Simulation summary

With HSE06 ΔSCF on r²SCAN+rVV10 geometries, we obtain for an N atom (in C10H31N5Ta; bonded to 2 C and Ta, and to Ga of the surface) of reacted Ta(NMe2)5 (turned into C10H31N5Ta (with H from the slab, on Ga and O)) on amorphous InGaZnO4 with 6.9 OH per nm² (coverage 0.86 per nm²) (remark: not checked against measurements; one small patch, and a learned potential made the glass; the surface is metastable, as it has a lower form; other products may be lower) a core-level N 1s binding-energy shift (relative to N bonded to 2 C and Ta in gaseous Ta(NMe2)5, the mean over its unlike such atoms) of 0.63 eV.

With HSE06-D3(BJ)//r²SCAN+rVV10, we obtain for the reaction O-[C6H15Si]* + Hf(NMe2)4 → O-Hf(NMe2)3* + [C6H15Si]NMe2 (Hf(NMe2)4 = tetrakis(dimethylamido)hafnium) at a full inhibitor layer of butyl(dimethylamino)dimethylsilane (bound by SiMe2(nBu)(NMe2) + H* → SiC6H15* + C2H7N; 2.1 per nm²) on amorphous SiO$_2$ with 4.1 OH/nm² (1.45 nm² cell) (remark: not checked against measurements; from a constrained structure, not a true saddle; one patch of a glass that a learned potential made; the slab has a lower form; the true top may be higher) a transition-state energy (relative to the separated reactants) of 1.09 eV and an activation barrier (from the adsorbed state) of 1.99 eV.

With r²SCAN, we obtain for Si replacing Hf neighboring the H interstitial in ferroelectric orthorhombic HfO$_2$ (charge +1, C1 symmetry, local vibrational mode: the highest of 2, mainly a stretch of O-H) a share of the mode's kinetic energy (on the defect's H) of 0.94 and a share of the mode's kinetic energy (on an O 0.98 Å from the defect's H) of 0.06.

With ωB97M-V//ωB97X-D3(BJ), we obtain for gaseous SnMe2(tBu) (name: (tert-butyl)dimethyltin) (remark: not checked against measurements) a vertical ionization energy of 6.99 eV, an adiabatic ionization energy of 6.17 eV, a vertical electron affinity of 1.04 eV, an adiabatic electron affinity of 1.67 eV and an anion vertical detachment energy of 2.05 eV.

Calculations on the surface step C$_2$H$_4$* + O* → CH$_2$CH* + OH* on the (0001) face of ruthenium with harmonic transition-state theory on optB88-vdW//rev-vdW-DF2 (remark: the same calculation in rev-vdW-DF2 missed its lab check on barriers) yield a log10 of the forward rate constant in s⁻¹ (200 °C, per site at unit coverages) of -1.2, a log10 of the forward rate constant in s⁻¹ (300 °C, per site at unit coverages) of 1.4, a log10 of the forward rate constant in s⁻¹ (400 °C, per site at unit coverages) of 3.2 and a log10 of the backward rate constant in s⁻¹ (300 °C, per site at unit coverages) of 4.4.

With r²SCAN+rVV10, we obtain for a Mo self-adatom on Mo(110) with 25 at.% Pt in the outermost layer (remark: the added element's arrangement is assumed) a distance to the nearest Mo atom (at the easiest hop's saddle) of 2.20 Å, a height above the clean surface's outermost atom (at the easiest hop's saddle) of 1.78 Å, a Bader charge (at the easiest hop's saddle) of 0.20 e and a magnitude of its Hirshfeld spin moment (at the easiest hop's saddle) of 0.00 μB.

With HSE06 ΔSCF on r²SCAN geometries, we obtain for the H interstitial neighboring the N interstitial in diamond cubic Si (charge 0, atom: Si with 4 Si at 2.32 to 2.37 Å, 3.1 Å from the defect) (remark: such values missed their lab check; one k-point can split like atoms by about 0.3 eV; the frozen core may make Si's shifts 10 to 20% too large) a core-level Si 2p binding-energy shift (relative to the perfect crystal) of -0.22 eV.

With ωB97X-D3(BJ), we obtain for a gas-phase ligand-exchange intermediate (reactants IrF$_6$ + BH$_3$, products IrHF$_5$ + BH$_2$F) (quartet, whose only reacting bonds are the old Ir-F and the new B-F) an entropy at 298 K and 1 bar relative to the separated reactants of -75.2 J/(mol K), a F-B distance (additional bond between the two reactants) of 1.56 Å, a F-B Mayer bond order (additional bond between the two reactants) of 0.63, a total Hirshfeld charge on the first reactant's atoms of -0.01 e and a net spin population on the first reactant's atoms of 2.01.

Calculations on a shorted Hf$_{0.5}$Zr$_{0.5}$O$_2$-based FeCAP (Pca21 phase, (001) orientation) with Ni(001) electrodes (8 cation planes thick, ordered alloy, fcc Ni strained to fit the film, abrupt single-domain model, polarization counted from cubic fluorite) with r²SCAN+rVV10 (remark: the same calculation in HSE06 missed its lab check) yield an electron barrier (interface that the polarization points away from) of 2.05 eV, an electron barrier (interface that the polarization points toward) of 2.21 eV, a hole barrier (interface that the polarization points away from) of 2.56 eV and a hole barrier (interface that the polarization points toward) of 2.39 eV.

Calculations on Pt replacing Ti in anatase TiO$_2$ with HSE (remark: spin-orbit coupling matters here, and is left out; less sure for a partly filled d or f shell; the host's gap is unsure) yield a transition level above valence band (0/-2) of 3.34 eV and a transition level below conduction band (0/-2) of 0.34 eV.

With GGA-PBEsol, we obtain for Si at the coincidence interface of Ir(111) with Si-terminated 3C-SiC(111) (one solute atom per 0.77 nm², matched at 4:3 surface cells, rotated by 30°, SiC strained by 1.9% and 1.9%) (remark: the same calculation in r2SCAN missed its lab check; an idealized interface, with no sites tried inside the SiC; the conductor would break within itself first) a Rice-Wang change in the work of separation per solute atom (negative if embrittling) (solute on the Ir fracture surface) of -0.39 eV.

Calculations on the Σ67 (337)[1-10] symmetric tilt grain boundary in fcc Ir with RPBE (remark: not checked against measurements; the work of separation may be too high; may not be converged) yield a work of separation of 3.89 J/m².

With transition-state theory on HSE06-D3(BJ)//r²SCAN+rVV10, we obtain for dichlorodimethylsilane adsorbed on amorphous Al2O3 with 7.2 OH per nm² (1.11 nm² cell, gas at 10 Pa) (remark: not checked against measurements; one patch of a glass that a learned potential made; the slab has a lower form) a log10 of the equilibrium fractional coverage by the intact molecule, ignoring reactions (250 °C) of -5.0.

With r²SCAN+rVV10 on rescaled PBEsol geometries, we obtain for a large monolayer-high island on the (110) surface of Ta [Im$\bar{3}$m] (unreconstructed, Wulff shape at 0 K from the step along [1-10], the step along [1-11] and the step along [001]) (remark: this method missed its lab check; run without spin, though a magnetic state lies lower) a ratio of the island's greatest width to its least of 1.51, a share of the island's perimeter (taken by the step along [1-10]) of 15 %, a share of the island's perimeter (taken by the step along [1-11]) of 39 % and a share of the island's perimeter (taken by the step along [001]) of 46 %.